{"compound": "RuAs", "space_group": "Pm-3m", "system": "(100) surface", "method": "r2SCAN", "surface energy [J/m2]": 0.8}
{"compound": "CuTcO4", "space_group": "P3_121", "system": "(10-11) surface", "method": "r2SCAN+U+rVV10", "surface energy [J/m2]": 0.4}
{"compound": "TiCo6Ge6", "space_group": "P6/mmm", "system": "(21-30) surface", "method": "r2SCAN", "surface energy [J/m2]": 1.7}
{"compound": "KNa11BiNb3O16", "space_group": "Cm", "system": "(110) surface", "method": "r2SCAN", "remark": "may be polar", "surface energy [J/m2]": 0.8}
{"compound": "Na3SeF", "space_group": "Pm-3m", "system": "(310) surface", "method": "r2SCAN", "surface energy [J/m2]": 0.5}
{"compound": "MgGa2Te4", "space_group": "I-4", "system": "(110) surface", "method": "r2SCAN+rVV10", "remark": "may be polar", "surface energy [J/m2]": 0.6}
{"compound": "ScTiRh2SbTe", "space_group": "P-4m2", "system": "(111) surface", "method": "r2SCAN", "surface energy [J/m2]": 1.5}
{"compound": "Nb6Tc7Al", "space_group": "R-3", "system": "(3-2-12) surface", "method": "r2SCAN", "surface energy [J/m2]": 2.8}